[r²SCAN] monoclinic HfO2 [P21/c], interstitial Hf, charge +4: Q_Hf (Bader, single atom at r = 0.0 Å from the defect centre) = 2.42 e, O Bader charge averaged over 3 atoms located 2.0 Å from the center of the defect = -1.30 e, O Bader charge averaged over 2 atoms located 2.1 Å from the center of the defect = -1.32 e, Q_O (Bader, single atom at r = 2.3 Å from the defect centre) = -1.36 e, Q_O (Bader, single atom at r = 2.4 Å from the defect centre) = -1.36 e, Q_Hf (Bader, single atom at r = 2.7 Å from the defect centre) = 2.54 e